Computed values

formula	symmetry	system	functional	remark	hole mass (harmonic mean over directions) [m_e]
ordered HfSn₀.₅Si₀.₂₅Ge₀.₂₅O₄	P4̄m2	-	PBE	doubtful	1.508
HfGeSi4N8	R3m	-	TPSS	-	0.635
PbGeSiN4	Pm	-	PBE	doubtful	1.385
Ba₃BPO₇	P6₃mc	-	PBE	-	1.861
ordered Ba₀.₅Sr₀.₅ZrO₃	Pmm2	-	PBE	doubtful	1.563
TaVNb₂O₁₀	Cm	at 2.5 GPa	rSCAN	doubtful: the cells may differ in a second way, such as a distortion that only some of them made, so their differences needn't come from the stated change	2.209
ZnGeN2	Pna21	on the lattice of ZnSiN2	PBE	-	0.555
HgC₂Se₂	Pc	-	PBEsol+D3(BJ)	-	0.995
Li₄TaBiNb₂O₁₂	R3	-1.5% uniaxial strain along [0001]	r2SCAN+D3(BJ)	doubtful	3.005
CsCu2I3	Cmcm	-	revTPSS	-	1.272
ordered CdS₀.₈Te₀.₂	I4̄m2	-	PBEsol	doubtful	0.555
Ge₂SbGaS₅	P3m1	-	rev-vdW-DF2	doubtful: the gap is so narrow that the bands may be inverted	0.466